Relaxed structures from a DFT study of an O vacancy near the interface of amorphous Al2O3 on SnO(001)

They can include metastable forms and reference structures, such as a clean host or a free molecule. Learned potentials proposed many of the starting structures, and made any amorphous part.

A periodic cell (Al50O122Sn48, charge +2), relaxed in HSE06+D3(BJ):
220
Lattice="10.7281 0 0 0 10.7281 0 0 0 28.4067" pbc="T T T"
Sn 7.05 2.047 1.719
Sn 1.688 2.139 1.744
Sn 4.481 4.724 1.672
Sn 9.884 4.808 1.692
Sn 7.129 7.456 1.672
Sn 9.662 10.213 1.707
Sn 1.777 7.57 1.889
Sn 4.262 10.104 1.915
O 8.488 3.437 2.732
O 5.869 6.04 2.812
O 8.558 6.122 2.825
O 3.177 6.166 2.769
O 5.676 8.723 2.819
O 0.324 8.903 2.846
O 5.615 0.678 2.867
O 0.264 0.849 2.862
O 5.804 3.356 2.907
O 3.122 3.458 2.889
O 0.522 6.222 2.87
O 8.374 8.814 2.892
O 2.93 0.774 2.951
O 8.283 0.781 2.966
O 0.43 3.532 2.953
O 2.999 8.81 3.129
Sn 9.719 2.154 4.023
Sn 7.187 4.745 3.962
Sn 1.814 4.812 4.026
Sn 4.492 7.367 4.036
Sn 9.769 7.497 4.006
Sn 7.021 10.107 4.04
Sn 4.389 2.104 4.055
Sn 1.572 10.228 4.101
Sn 7.088 2.007 6.489
Sn 1.726 2.058 6.497
Sn 4.515 4.698 6.49
Sn 9.877 4.718 6.482
Sn 1.783 7.422 6.487
Sn 7.15 7.374 6.488
Sn 4.354 10.064 6.494
Sn 9.713 10.077 6.495
O 0.32 0.71 7.587
O 2.996 0.699 7.642
O 5.68 0.654 7.61
O 8.509 3.349 7.565
O 3.143 3.379 7.604
O 5.877 6.02 7.646
O 8.554 6.035 7.611
O 0.516 6.074 7.634
O 3.192 6.064 7.586
O 5.732 8.702 7.574
O 0.361 8.756 7.592
O 8.359 0.67 7.669
O 5.826 3.339 7.677
O 0.455 3.393 7.688
O 3.054 8.742 7.706
O 8.416 8.711 7.68
Sn 4.413 2.011 8.765
Sn 9.774 2.021 8.752
Sn 1.836 4.728 8.756
Sn 7.203 4.681 8.755
Sn 4.47 7.376 8.756
Sn 9.833 7.384 8.762
Sn 7.036 10.044 8.766
Sn 1.676 10.086 8.761
Sn 1.759 1.934 11.183
Sn 7.103 1.924 11.248
Sn 9.908 4.541 11.171
Sn 4.596 4.643 11.198
Sn 1.881 7.346 11.197
Sn 7.126 7.329 11.227
Sn 9.718 10.016 11.222
Sn 4.373 10.019 11.26
O 0.319 0.604 12.294
O 8.554 3.24 12.322
O 3.206 3.299 12.25
O 8.622 5.922 12.296
O 0.578 5.968 12.322
O 3.255 5.993 12.311
O 0.366 8.635 12.332
O 5.762 8.676 12.349
O 8.352 0.543 12.422
O 2.995 0.638 12.415
O 5.684 0.618 12.404
O 0.512 3.274 12.406
O 5.869 3.302 12.448
O 5.939 5.982 12.419
O 8.444 8.571 12.52
O 3.067 8.676 12.48
Sn 9.881 7.244 13.27
Sn 1.93 4.595 13.414
Sn 9.822 1.936 13.533
Sn 4.416 1.981 13.549
Sn 7.243 4.603 13.531
Sn 1.682 10.036 13.545
Sn 4.495 7.311 13.56
Sn 7.035 9.994 13.568
O 10.418 4.586 15.546
Al 10.304 6.541 15.793
O 1.398 6.263 16.15
Al 1.279 4.525 16.43
O 2.822 8.832 16.606
O 10.673 8.184 16.687
O 2.481 3.425 16.827
O 8.834 6.039 16.817
Al 9.442 4.383 16.983
Al 1.665 7.697 17.046
O 8.816 0.059 17.344
O 0.572 1.391 17.262
O 8.569 2.937 17.345
Al 2.167 1.942 17.585
Al 9.759 9.319 17.646
Al 3.841 9.721 17.595
O 3.564 0.751 17.677
Al 9.684 1.541 17.777
O 5.804 3.92 17.843
O 8.194 8.551 17.934
O 0.164 4.626 18.029
O 5.582 9.402 18.016
Al 8.271 6.861 18.241
Al 7.291 10.21 18.234
Al 7.068 2.88 18.372
O 4.112 7.061 18.566
O 6.701 1.199 18.747
O 6.681 6.563 18.858
O 1.467 7.2 18.85
Al 5.538 7.903 19.008
Al 5.936 4.972 19.182
O 10.681 9.465 19.186
O 2.987 9.678 19.299
Al 0.433 5.719 19.417
Al 3.475 0.657 19.465
O 9.464 1.675 19.463
O 2.344 1.992 19.503
O 9.427 6.366 19.468
Al 3.293 6.131 19.725
Al 1.575 8.764 19.722
O 7.279 3.982 19.86
O 2.046 4.895 19.943
O 7.542 10.003 19.995
O 4.673 5.176 20.442
Al 6.586 0.746 20.52
O 4.709 0.623 20.66
Al 2.208 3.285 20.687
O 5.665 8.305 20.754
Al 10.099 9.668 20.866
Al 9.998 2.043 20.972
Al 9.231 6.598 21.23
O 2.931 7.202 21.158
O 0.223 6.093 21.304
O 8.995 8.37 21.401
O 1.073 9.162 21.358
O 6.372 2.249 21.515
O 0.645 3.094 21.473
Al 7.233 9.004 21.512
Al 7.355 3.789 21.644
O 3.661 3.103 21.724
O 10.145 0.455 21.783
O 7.863 5.697 21.888
Al 4.738 1.75 22.025
O 8.947 3.076 21.961
Al 4.46 7.834 21.95
Al 4.403 4.743 22.248
Al 1.702 6.344 22.214
O 6.933 10.647 22.175
O 4.973 6.396 22.768
Al 10.335 3.634 22.921
O 3.765 9.136 22.94
Al 1.969 9.185 22.884
O 6.082 4.249 23.048
O 2.652 5.073 22.978
Al 6.722 6.273 23.141
O 6.924 8.146 23.056
O 1.513 7.571 23.445
Al 10.584 0.542 23.539
O 4.481 0.986 23.578
Al 7.456 0.543 23.684
O 1.374 10.48 23.834
O 0.041 2.232 23.894
O 9.976 4.988 23.855
O 9.047 10.657 24.15
O 7.422 2.193 24.261
Al 4.681 9.864 24.352
Al 5.942 3.259 24.715
O 4.11 3.528 24.685
Al 2.771 4.674 24.768
O 7.178 6.509 24.814
O 6.472 10.277 24.829
Al 6.977 8.329 24.876
Al 3.842 1.683 25.157
Al 1.622 7.305 25.171
O 5.169 8.289 25.192
O 1.255 4.157 25.471
O 3.065 6.292 25.476
Al 0.585 2.446 25.607
Al 10.25 4.989 25.595
O 2.187 1.713 25.696
O 3.698 10.527 25.672
O 0.189 6.621 25.8
O 5.426 1.894 25.935
Al 8.211 2.615 25.856
O 7.048 3.95 25.945
O 1.524 8.854 25.864
Al 9.21 10.429 25.945
Al 1.764 10.651 25.887
O 0.023 0.558 25.995
O 8.528 8.73 25.95
O 9.783 3.272 26.16
Al 7.142 5.653 26.36
Al 4.421 7.156 26.37
Al 6.325 0.492 26.463
O 8.05 0.951 26.556
Al 9.646 7.47 26.743
O 8.841 5.883 26.775
O 5.674 6.206 27.037
O 3.453 8.153 27.465
Al 3.916 9.89 27.53
O 5.602 10.243 27.613
Al 1.589 8.664 27.716
O 2.174 10.368 27.713
O 10.589 8.344 27.883

A periodic cell (Al50O122Sn48, charge +1, net moment 1 μB), relaxed in HSE06+D3(BJ):
220
Lattice="10.7281 0 0 0 10.7281 0 0 0 28.4067" pbc="T T T"
Sn 7.103 2.019 1.68
Sn 1.757 2.109 1.731
Sn 4.54 4.705 1.669
Sn 9.966 4.791 1.662
Sn 7.168 7.437 1.659
Sn 9.718 10.171 1.688
Sn 1.833 7.539 1.899
Sn 4.303 10.073 1.895
O 8.56 3.415 2.692
O 0.314 0.818 2.834
O 5.928 6.019 2.818
O 3.24 6.134 2.792
O 8.617 6.101 2.791
O 5.721 8.699 2.827
O 5.662 0.652 2.859
O 8.337 0.753 2.941
O 5.876 3.332 2.902
O 3.193 3.433 2.892
O 0.504 3.499 2.948
O 0.583 6.196 2.903
O 8.415 8.787 2.885
O 0.363 8.875 2.859
O 2.978 0.754 2.965
O 3.042 8.783 3.157
Sn 7.26 4.716 3.932
Sn 4.454 2.077 4.044
Sn 9.775 2.129 3.986
Sn 1.876 4.778 4.029
Sn 4.544 7.347 4.042
Sn 9.811 7.467 3.995
Sn 7.068 10.09 4.02
Sn 1.62 10.206 4.096
Sn 1.78 2.045 6.483
Sn 7.141 1.992 6.473
Sn 4.565 4.685 6.477
Sn 9.928 4.704 6.467
Sn 1.824 7.409 6.477
Sn 7.191 7.359 6.473
Sn 4.399 10.051 6.482
Sn 9.758 10.063 6.48
O 5.729 0.64 7.599
O 0.369 0.699 7.574
O 3.046 0.688 7.639
O 8.565 3.335 7.554
O 3.198 3.369 7.599
O 5.921 6.007 7.645
O 8.599 6.02 7.598
O 0.559 6.064 7.632
O 3.236 6.051 7.575
O 0.4 8.745 7.588
O 5.771 8.689 7.569
O 8.409 0.656 7.664
O 5.881 3.324 7.667
O 0.51 3.381 7.68
O 3.092 8.731 7.698
O 8.455 8.697 7.669
Sn 9.826 2.01 8.739
Sn 1.885 4.718 8.746
Sn 7.252 4.667 8.743
Sn 4.511 7.363 8.747
Sn 4.466 2 8.755
Sn 9.872 7.372 8.751
Sn 7.081 10.031 8.755
Sn 1.719 10.077 8.751
Sn 1.806 1.94 11.174
Sn 7.15 1.916 11.232
Sn 9.948 4.542 11.156
Sn 4.632 4.64 11.185
Sn 7.156 7.319 11.209
Sn 1.913 7.352 11.184
Sn 4.41 10.016 11.25
Sn 9.763 10.019 11.205
O 3.252 3.304 12.248
O 0.365 0.612 12.272
O 8.598 3.235 12.305
O 8.653 5.917 12.278
O 0.607 5.979 12.304
O 3.288 6 12.287
O 0.395 8.643 12.323
O 5.791 8.666 12.335
O 8.399 0.537 12.409
O 3.043 0.643 12.407
O 5.73 0.609 12.388
O 0.557 3.28 12.39
O 5.915 3.292 12.425
O 5.971 5.972 12.409
O 8.472 8.566 12.488
O 3.097 8.681 12.471
Sn 9.909 7.247 13.257
Sn 1.963 4.607 13.412
Sn 9.87 1.94 13.522
Sn 4.464 1.981 13.539
Sn 7.283 4.595 13.515
Sn 4.525 7.308 13.549
Sn 1.718 10.042 13.539
Sn 7.077 9.986 13.55
O 10.411 4.601 15.534
Al 10.294 6.562 15.793
O 1.386 6.285 16.136
Al 1.256 4.55 16.454
O 2.807 8.846 16.579
O 10.651 8.204 16.68
O 2.465 3.439 16.796
O 8.797 6.055 16.767
Al 9.42 4.402 16.969
Al 1.649 7.719 17.048
O 0.551 1.44 17.295
O 8.815 0.089 17.394
O 8.564 2.962 17.378
Al 2.155 1.976 17.607
Al 3.8 9.73 17.604
O 3.533 0.759 17.678
Al 9.74 9.33 17.669
Al 9.676 1.57 17.855
O 5.819 3.95 17.86
O 8.158 8.573 17.888
O 0.147 4.662 18.004
O 5.544 9.417 18.017
Al 8.207 6.88 18.187
Al 7.261 10.229 18.24
Al 7.072 2.91 18.424
O 4.053 7.092 18.587
O 6.69 1.224 18.754
O 6.632 6.596 18.843
O 1.436 7.21 18.824
Al 5.484 7.929 19.031
Al 5.919 4.996 19.209
O 10.662 9.455 19.203
O 2.944 9.687 19.297
Al 0.393 5.753 19.4
O 9.353 6.361 19.402
Al 3.445 0.667 19.473
O 9.445 1.733 19.535
O 2.355 2.032 19.492
Al 3.246 6.137 19.747
Al 1.564 8.733 19.774
O 7.256 4.021 19.906
O 1.993 4.898 19.965
O 7.474 9.998 19.99
O 4.645 5.212 20.444
Al 6.559 0.756 20.527
O 4.686 0.633 20.659
Al 2.184 3.283 20.732
O 5.613 8.314 20.776
Al 10.08 9.696 20.882
Al 10.003 2.097 21.056
O 0.178 6.247 21.193
Al 9.172 6.643 21.156
O 2.851 7.21 21.163
O 8.947 8.402 21.368
O 1.048 9.216 21.379
O 6.358 2.261 21.509
Al 7.187 9.016 21.529
O 0.692 2.999 21.563
O 3.675 3.12 21.715
Al 7.348 3.796 21.7
O 10.086 0.467 21.813
O 7.879 5.736 21.933
Al 4.726 1.759 22.032
O 8.967 3.163 22.003
Al 4.388 7.823 21.951
Al 1.588 6.248 22.241
O 6.883 10.655 22.179
Al 4.412 4.765 22.256
O 4.984 6.426 22.771
Al 1.919 9.159 22.91
O 2.712 5.099 22.966
O 3.712 9.123 22.951
Al 10.252 3.748 23.147
O 6.059 4.277 23.062
O 6.934 8.168 23.089
Al 6.724 6.299 23.183
O 1.437 7.543 23.432
Al 10.534 0.534 23.558
O 4.416 0.972 23.568
Al 7.413 0.538 23.695
O 1.32 10.454 23.872
O 10.63 2.2 24.023
O 8.999 10.617 24.141
O 7.316 2.199 24.187
Al 4.644 9.864 24.344
O 9.174 4.296 24.476
O 4.034 3.516 24.682
Al 2.684 4.652 24.731
Al 5.882 3.246 24.756
O 6.422 10.281 24.838
O 7.171 6.549 24.868
Al 6.941 8.361 24.91
Al 3.769 1.678 25.141
Al 1.476 7.236 25.15
O 5.122 8.283 25.197
O 1.135 4.154 25.417
Al 8.383 2.875 25.545
O 2.943 6.262 25.5
O 3.627 10.494 25.649
O 2.134 1.69 25.74
Al 0.525 2.396 25.723
O 10.699 6.561 25.655
O 5.327 1.903 25.932
Al 10.12 4.883 25.869
O 1.469 8.777 25.875
Al 9.135 10.482 25.941
Al 1.708 10.599 25.878
O 10.722 0.48 26.05
O 6.983 3.936 25.97
O 8.488 8.76 26.025
Al 4.35 7.124 26.334
O 8.039 1.06 26.43
Al 7.082 5.631 26.381
Al 6.34 0.596 26.456
O 9.857 3.171 26.562
Al 9.575 7.455 26.761
O 8.753 5.877 26.949
O 5.584 6.165 27.021
O 3.452 8.143 27.466
Al 3.908 9.887 27.453
O 5.572 10.328 27.588
Al 1.606 8.606 27.706
O 2.158 10.318 27.714
O 10.648 8.137 27.927

A periodic cell (Al50O122Sn48), relaxed in HSE06+D3(BJ):
220
Lattice="10.7281 0 0 0 10.7281 0 0 0 28.4067" pbc="T T T"
Sn 7.176 7.467 1.649
Sn 7.123 2.039 1.673
Sn 1.781 2.117 1.732
Sn 4.559 4.719 1.662
Sn 9.994 4.819 1.658
Sn 9.736 10.187 1.678
Sn 1.844 7.548 1.905
Sn 4.312 10.085 1.882
O 8.588 3.447 2.684
O 5.677 0.67 2.849
O 0.331 0.835 2.839
O 5.946 6.037 2.809
O 3.257 6.139 2.796
O 8.635 6.131 2.779
O 5.731 8.716 2.837
O 8.351 0.787 2.948
O 3.22 3.441 2.898
O 5.904 3.351 2.905
O 0.533 3.515 2.945
O 0.598 6.212 2.927
O 8.424 8.818 2.887
O 0.371 8.894 2.863
O 2.992 0.767 2.984
O 3.046 8.785 3.174
Sn 7.282 4.742 3.92
Sn 4.479 2.089 4.043
Sn 9.794 2.152 3.98
Sn 1.9 4.789 4.031
Sn 4.557 7.363 4.042
Sn 9.819 7.492 3.994
Sn 7.08 10.117 4.016
Sn 1.633 10.219 4.101
Sn 7.163 2.017 6.473
Sn 1.802 2.071 6.484
Sn 4.587 4.707 6.476
Sn 9.95 4.733 6.466
Sn 1.839 7.434 6.478
Sn 7.205 7.386 6.472
Sn 4.414 10.073 6.483
Sn 9.773 10.093 6.48
O 0.387 0.729 7.572
O 3.066 0.712 7.641
O 5.748 0.662 7.594
O 3.222 3.392 7.603
O 8.59 3.365 7.553
O 5.939 6.029 7.645
O 8.617 6.049 7.595
O 0.577 6.093 7.637
O 3.255 6.075 7.571
O 5.783 8.712 7.57
O 0.412 8.774 7.588
O 8.427 0.685 7.669
O 5.906 3.346 7.669
O 0.536 3.41 7.678
O 8.467 8.726 7.669
O 3.104 8.754 7.701
Sn 9.848 2.04 8.742
Sn 1.906 4.745 8.749
Sn 7.274 4.694 8.745
Sn 4.526 7.387 8.749
Sn 4.489 2.023 8.758
Sn 9.886 7.401 8.753
Sn 1.734 10.105 8.755
Sn 7.096 10.057 8.758
Sn 7.173 1.941 11.238
Sn 1.829 1.975 11.18
Sn 9.971 4.578 11.156
Sn 4.657 4.672 11.183
Sn 7.173 7.346 11.214
Sn 1.927 7.399 11.188
Sn 9.781 10.052 11.216
Sn 4.42 10.048 11.263
O 3.28 3.341 12.243
O 0.382 0.654 12.266
O 8.625 3.263 12.301
O 8.672 5.945 12.273
O 0.622 6.022 12.286
O 3.314 6.048 12.26
O 0.405 8.685 12.333
O 5.801 8.691 12.334
O 5.746 0.636 12.388
O 8.415 0.562 12.417
O 3.06 0.681 12.415
O 0.581 3.32 12.386
O 5.943 3.319 12.418
O 5.992 5.994 12.405
O 8.482 8.591 12.487
O 3.105 8.721 12.49
Sn 9.925 7.276 13.27
Sn 1.986 4.656 13.414
Sn 4.485 2.02 13.547
Sn 9.899 1.983 13.532
Sn 7.307 4.623 13.517
Sn 4.537 7.335 13.556
Sn 7.092 10.011 13.558
Sn 1.731 10.081 13.561
O 10.416 4.613 15.509
Al 10.31 6.578 15.811
O 1.395 6.288 16.128
Al 1.249 4.555 16.465
O 2.833 8.818 16.504
O 2.447 3.399 16.66
O 8.8 6.06 16.742
O 10.664 8.212 16.671
Al 9.419 4.403 16.949
Al 1.666 7.727 17.057
O 0.545 1.459 17.317
O 8.557 2.965 17.346
O 8.837 0.083 17.415
Al 2.179 1.962 17.543
O 3.558 0.736 17.581
Al 3.808 9.702 17.554
Al 9.774 9.322 17.715
Al 9.668 1.581 17.878
O 5.833 3.94 17.852
O 8.176 8.568 17.888
O 0.149 4.658 17.978
O 5.559 9.401 17.989
Al 8.215 6.874 18.177
Al 7.273 10.222 18.244
Al 7.087 2.906 18.442
O 4.102 7.025 18.474
O 6.672 1.218 18.744
O 6.648 6.583 18.839
O 1.465 7.186 18.794
Al 5.484 7.908 19.002
Al 5.891 4.999 19.2
O 10.708 9.416 19.214
O 2.958 9.695 19.222
Al 3.493 0.658 19.394
O 2.461 2.06 19.382
Al 0.424 5.745 19.396
O 9.357 6.324 19.373
O 9.338 1.815 19.536
Al 3.229 6.176 19.696
O 7.221 4.016 19.922
O 2.021 4.888 19.875
Al 1.761 8.595 19.921
O 7.492 10.01 19.99
O 4.617 5.242 20.433
Al 6.564 0.751 20.527
O 4.687 0.633 20.635
Al 2.214 3.278 20.633
O 5.651 8.314 20.748
O 2.939 7.475 20.904
Al 10.126 9.656 20.865
Al 9.987 2.113 21.049
Al 9.168 6.619 21.124
O 0.191 6.262 21.154
O 0.737 2.913 21.411
O 8.95 8.38 21.352
O 1.052 9.212 21.415
O 6.358 2.245 21.537
Al 7.205 9.002 21.517
O 3.672 3.13 21.685
Al 7.332 3.795 21.71
O 10.058 0.456 21.776
O 7.867 5.726 21.933
Al 4.367 7.852 21.881
Al 4.703 1.757 22.012
O 8.958 3.165 22.044
Al 4.336 4.795 22.242
O 6.865 10.631 22.18
Al 1.003 5.76 22.651
O 4.936 6.449 22.73
Al 1.854 9.011 22.95
O 2.653 5.077 23.003
O 3.661 9.063 22.984
O 6.02 4.294 23.075
O 6.93 8.15 23.088
Al 6.676 6.28 23.163
Al 10.155 3.812 23.255
Al 10.525 0.536 23.505
O 4.394 0.947 23.547
O 1.33 7.396 23.459
Al 7.389 0.536 23.686
O 1.252 10.36 23.891
O 10.629 2.199 24.024
O 8.985 10.639 24.137
O 7.278 2.184 24.229
Al 4.621 9.823 24.321
O 9.088 4.245 24.619
O 4.008 3.477 24.706
Al 5.848 3.229 24.773
Al 2.657 4.604 24.764
O 6.404 10.255 24.832
O 7.129 6.511 24.865
Al 6.926 8.328 24.898
Al 3.743 1.64 25.118
Al 1.455 7.172 25.185
O 5.112 8.261 25.219
O 1.131 4.106 25.54
O 2.934 6.216 25.543
Al 8.328 2.837 25.63
O 3.6 10.447 25.627
O 2.106 1.634 25.709
Al 0.497 2.349 25.744
O 10.7 6.501 25.771
Al 1.667 10.554 25.838
O 5.287 1.855 25.938
O 1.443 8.726 25.889
Al 9.115 10.464 25.925
O 6.912 3.898 26.04
Al 10.105 4.825 25.967
O 8.48 8.734 26.021
O 10.697 0.451 26.094
Al 4.336 7.097 26.347
Al 6.305 0.549 26.44
Al 7.053 5.607 26.387
O 8.004 1.02 26.46
O 9.833 3.105 26.637
Al 9.55 7.435 26.801
O 8.704 5.868 27.008
O 5.576 6.166 27.063
Al 3.878 9.857 27.4
O 3.43 8.117 27.48
O 5.535 10.303 27.597
Al 1.579 8.593 27.708
O 2.143 10.296 27.705
O 10.614 8.145 27.972

A periodic cell (Al50O123Sn48), relaxed in r2SCAN+rVV10:
221
Lattice="10.7281 0 0 0 10.7281 0 0 0 28.4067" pbc="T T T"
Sn 4.521 4.677 1.649
Sn 9.955 4.795 1.626
Sn 7.146 7.447 1.628
Sn 9.71 10.171 1.645
Sn 7.086 2.026 1.65
Sn 1.755 2.073 1.702
Sn 1.827 7.49 1.86
Sn 4.298 10.042 1.869
O 8.547 3.436 2.675
O 5.662 0.648 2.83
O 0.308 0.793 2.825
O 5.908 6.014 2.782
O 3.224 6.071 2.804
O 8.594 6.123 2.758
O 5.719 8.689 2.845
O 0.353 8.854 2.809
O 8.331 0.774 2.921
O 5.86 3.33 2.903
O 3.18 3.384 2.881
O 0.491 3.474 2.909
O 0.559 6.167 2.906
O 8.408 8.809 2.858
O 2.969 0.711 2.965
O 3.03 8.727 3.154
Sn 7.248 4.726 3.912
Sn 4.445 2.046 4.037
Sn 9.766 2.128 3.965
Sn 1.859 4.74 4.021
Sn 4.528 7.32 4.043
Sn 9.798 7.471 3.97
Sn 7.064 10.1 4.007
Sn 1.604 10.164 4.08
Sn 1.77 2.002 6.491
Sn 7.129 1.99 6.482
Sn 4.55 4.647 6.487
Sn 9.914 4.697 6.474
Sn 1.807 7.366 6.487
Sn 7.172 7.359 6.482
Sn 4.383 10.013 6.493
Sn 9.742 10.057 6.487
O 5.719 0.623 7.595
O 0.357 0.672 7.606
O 3.185 3.314 7.617
O 8.552 3.346 7.574
O 3.216 5.997 7.596
O 5.902 5.989 7.647
O 8.58 6.031 7.608
O 0.383 8.716 7.586
O 5.753 8.672 7.605
O 3.035 0.632 7.661
O 8.396 0.667 7.685
O 5.868 3.307 7.703
O 0.497 3.354 7.679
O 0.54 6.036 7.668
O 3.075 8.676 7.716
O 8.437 8.709 7.689
Sn 4.455 1.961 8.785
Sn 9.813 2.005 8.768
Sn 1.869 4.675 8.775
Sn 7.238 4.667 8.771
Sn 4.492 7.325 8.778
Sn 9.853 7.366 8.777
Sn 1.701 10.034 8.781
Sn 7.064 10.031 8.785
Sn 1.794 1.874 11.222
Sn 9.936 4.544 11.2
Sn 4.631 4.587 11.237
Sn 1.895 7.301 11.234
Sn 9.731 10.019 11.246
Sn 7.13 1.917 11.299
Sn 7.128 7.314 11.255
Sn 4.381 9.961 11.328
O 0.339 0.587 12.336
O 3.251 3.217 12.279
O 3.274 5.925 12.325
O 8.624 5.945 12.301
O 0.374 8.62 12.318
O 5.707 0.585 12.433
O 0.547 3.247 12.405
O 8.588 3.261 12.363
O 0.589 5.945 12.372
O 5.954 5.942 12.438
O 5.763 8.636 12.427
O 3.015 0.564 12.486
O 8.376 0.561 12.473
O 5.905 3.268 12.524
O 8.447 8.601 12.519
O 3.067 8.602 12.554
Sn 9.88 7.256 13.314
Sn 1.956 4.544 13.454
Sn 4.443 1.936 13.619
Sn 9.857 1.941 13.59
Sn 7.277 4.605 13.589
Sn 4.5 7.244 13.633
Sn 1.676 9.982 13.615
Sn 7.06 9.98 13.622
O 10.439 4.63 15.504
Al 10.347 6.588 15.837
O 1.461 6.315 15.992
Al 1.332 4.578 16.399
O 2.998 8.836 16.449
O 0.035 8.222 16.664
O 2.547 3.482 16.814
O 8.9 6.08 16.865
Al 1.799 7.742 16.934
Al 9.491 4.405 16.981
O 0.581 1.516 17.174
O 8.585 2.972 17.33
O 8.883 0.051 17.368
Al 2.18 2.012 17.611
Al 3.861 9.738 17.595
O 3.507 0.754 17.713
O 5.814 3.981 17.737
Al 9.835 9.302 17.711
Al 9.709 1.572 17.78
O 0.263 4.71 17.94
O 8.277 8.524 17.995
O 5.621 9.405 17.99
Al 7.334 10.218 18.246
Al 7.048 2.935 18.354
Al 8.342 6.827 18.361
O 4.277 6.889 18.483
O 1.696 7.114 18.625
O 6.718 1.231 18.71
O 6.739 6.582 18.901
Al 5.577 7.905 18.996
Al 5.848 5.043 19.099
O 0.02 9.356 19.218
O 2.953 9.561 19.224
Al 0.486 5.858 19.312
Al 3.301 0.568 19.512
O 9.552 1.757 19.457
O 2.281 2.023 19.512
O 9.428 6.128 19.56
Al 3.256 6.153 19.655
O 7.183 4.026 19.823
Al 1.635 8.477 19.937
O 7.535 10.05 19.997
O 1.927 4.964 20.088
O 4.603 5.171 20.409
Al 6.516 0.768 20.494
O 4.617 0.633 20.635
O 5.685 8.351 20.733
Al 2.107 3.293 20.758
O 0.523 7.102 20.764
Al 10.194 9.665 20.89
Al 9.956 2.096 21.027
O 2.96 7.362 20.999
Al 9.411 6.565 21.365
O 9.02 8.392 21.426
O 1.238 9.539 21.352
O 6.294 2.292 21.459
Al 7.269 9.033 21.514
O 0.622 3.01 21.608
Al 7.281 3.864 21.615
O 3.592 3.15 21.741
O 10.014 0.472 21.792
O 8.865 3.145 21.937
O 7.838 5.763 21.902
Al 4.429 7.913 21.894
Al 4.669 1.796 21.987
Al 1.434 6.339 22.124
Al 4.344 4.825 22.213
O 6.84 10.676 22.161
O 10.552 5.511 22.417
O 4.954 6.485 22.731
O 2.624 5.22 22.892
O 3.759 9.204 22.934
Al 1.971 9.311 22.901
Al 10.115 3.855 23.027
O 5.992 4.307 23.03
Al 6.705 6.345 23.142
O 6.922 8.222 23.086
O 1.458 7.673 23.348
Al 10.495 0.609 23.512
O 4.382 1.049 23.557
Al 7.393 0.598 23.651
O 1.303 10.569 23.898
O 10.527 2.286 23.987
O 8.974 10.683 24.142
O 7.279 2.251 24.172
Al 4.643 9.954 24.327
O 9.098 4.361 24.429
Al 2.644 4.762 24.641
Al 5.848 3.326 24.704
O 3.982 3.616 24.655
O 6.405 10.363 24.835
O 7.123 6.6 24.855
Al 6.919 8.418 24.894
Al 3.723 1.782 25.111
Al 1.435 7.342 25.06
O 1.058 4.264 25.241
O 5.103 8.367 25.213
Al 8.357 2.952 25.503
O 2.896 6.355 25.458
O 10.654 6.663 25.584
O 3.585 10.57 25.628
O 2.092 1.797 25.734
Al 0.478 2.498 25.655
Al 10.064 4.981 25.787
O 1.419 8.86 25.849
O 5.279 1.991 25.91
Al 9.103 10.572 25.938
Al 1.661 10.695 25.854
O 6.945 3.997 25.951
O 8.46 8.836 26.035
O 10.686 0.575 26.075
Al 4.315 7.181 26.303
Al 6.309 0.694 26.433
O 8.011 1.153 26.44
Al 7.041 5.689 26.367
O 9.839 3.282 26.528
Al 9.552 7.529 26.737
O 8.723 5.952 26.923
O 5.541 6.223 27.025
O 3.418 8.208 27.44
Al 3.878 9.957 27.393
O 5.529 10.438 27.587
Al 1.585 8.663 27.656
O 2.131 10.379 27.71
O 10.64 8.165 27.933
